Calculated properties

Q: What does DFT-LDA give for RbNaMg₂F₆ (P4/mmm, no. 123)?
A: The CBM effective mass is 0.52 m₀.